Calculated properties

Formula, Space group, System, Method, Remark, Result
Mn2Fe9Co, "P-6m2, #187", -, r2SCAN meta-GGA, not the ground state, ΔHf 0.18 eV atom⁻¹
In2Al4As3Sb3, "P3m1, #156", "neutral Al-on-Sb antisite defect (AlSb) (site 2 of 3), 48-atom cell", DFT (PBEsol), -, mean outward relaxation of the nearest neighbours around the defect -0.062 angstrom; displacement d_max of the most displaced host atom 0.089 angstrom